Simulation summary

compound  symmetry  functional  lowest optical phonon at the zone centre (negative if imaginary) [cm⁻¹]
tetragonal MgYNO  P4/mmm, tetragonal  PET-OMAD-S (machine-learned potential)  22.09
rhombohedral LaCo2Ga  R-3m, rhombohedral  GGA-PBEsol  79.77